Simulation summary

- CsK₂SrCl₅ (Immm): r2SCAN+rVV10 Sr–Cl nearest-neighbor distance 2.72 Å, K–Cl nearest-neighbor distance 3.03 Å, Cs–Cl nearest-neighbor distance 3.82 Å
- Ba2V3F12 (P-1): r2SCAN+U electron occupation of the 5p subshell per barium atom 6.0, normalized first moment of the occupied Ba 5p projected density of states about the VBM -12.99 eV, electron occupation of the 3d subshell per vanadium atom 3.1, normalized first moment of the occupied V 3d projected density of states about the VBM -2.81 eV, electron occupation of the 2p subshell per fluorine atom 5.6, normalized first moment of the occupied F 2p projected density of states about the VBM -6.15 eV